Calculated properties

Compound, Symmetry, Case, Theory, Remark, Result
ordered AgCd0.5Zn1.5GaS4, "P1, no. 1", uniaxially strained by -1.5% along [010], SevenNet-0 (machine-learned potential), -, V/N 22 Å3/atom
nickel silicide (NiSi2), "Fm-3m, no. 225", (001) plane strained biaxially by -1.5%, WC, doubtful, E_strained − E_unstrained 2.439 meV/atom